## Ni8CuAu2 in C2/m
optPBE-vdW results
net magnetic moment μ: 0.36 μB per atom

## YHf4Co5(110) surface in P4/mmm, 8.9 Å thick film
r²SCAN results
net magnetic moment μ: 0.27 μB per atom

## KFeAgF6(100) surface in C2, 8.8 Å thick film
GGA-PBEsol results
net magnetic moment μ: 0.44 μB per atom

## Fe4Co3PtNi2(010) surface in Amm2, 3.6 Å thick film
HISS results
net magnetic moment μ: 2.08 μB per atom

## Gd2AgZn(110) surface in P4/mmm, 10.1 Å thick film
PBEsol+U+SOC results
net magnetic moment μ: 3.78 μB per atom

## Mo4Rh8Co3Ni in Cm
HSE results
net magnetic moment μ: 0.40 μB per atom

## Rh8Co(001) surface in I4/mmm, 5.6 Å thick film
r²SCAN results
remark: not the ground state; doubtful
net magnetic moment μ: 0.47 μB per atom

## TmZnSn2 in P4/nmm
HSE12s results
net magnetic moment μ: 0.27 μB per atom

## Ag2PdCoF6 in P-1, (110) surface, 12.8 Å film
EV93 results
net magnetic moment μ: 0.30 μB per atom

## WVO4 in Pbcn, (010) surface, 5.5 Å film
WC results
remark: not the ground state
net magnetic moment μ: 0.50 μB per atom

## MnIr4 in I4/m
HSE results
remark: not the ground state
net magnetic moment μ: 0.76 μB per atom

## DyBiV2O8 in I-4m2
GGA-PBEsol results
net magnetic moment μ: 0.42 μB per atom

## Zr3Fe2Rh(101) surface in P4/mmm, 12.0 Å thick film
r²SCAN results
net magnetic moment μ: 0.37 μB per atom

## Fe5Ge3 in Im-3m
GGA-PBEsol results
net magnetic moment μ: 0.49 μB per atom
observed: Fe5Ge3 (B8_2, P63/mmc): saturation moment per atom 1 μB (0 K)

## ordered FeGe0.5Si0.5(110) surface in P4/mmm, 3.9 Å thick film
HSE results
net magnetic moment μ: 1.16 μB per atom

## Co2V2O7 in C2/m
HSE results
net magnetic moment μ: 0.55 μB per atom

## MgSc2Co(110) surface in P4/mmm, 4.4 Å thick film
r²SCAN results
net magnetic moment μ: 0.11 μB per atom

## Fe4ZnGa in C2/m
r2SCAN+SOC results
net magnetic moment μ: 1.61 μB per atom

## Ti3Co3RuAl in C2221
GGA-PBEsol results
net magnetic moment μ: 0.21 μB per atom

## Co2Pd2Ni3 in Imm2, (110) surface, 10.4 Å film
LDA results
net magnetic moment μ: 0.91 μB per atom

## beta-BiFeO3 in Pnma
LDA results
remark: not the ground state
net magnetic moment μ: 0.59 μB per atom
observed: BiFeO3 (perovskite): saturation moment per atom 0.01 μB (in a saturating field, 5 K, weak ferromagnetism of canted antiferromagnet, epitaxial film, SQUID magnetometry)

## HfRhSi, (100) film, about 13 Å thick, with Nb for the outermost Hf
GGA-PBEsol results
net magnetic moment μ: 0.06 μB per atom

## FeCoNi2(11-20) surface in P-3m1, 6.2 Å thick film
r²SCAN results
net magnetic moment μ: 1.62 μB per atom

## MoIr2, (001) film, ~11 Å slab cut parallel to {0001} of the hexagonal parent structure, with Co occupying the outermost Ir sites
GGA-PBEsol results
net magnetic moment μ: 0.29 μB per atom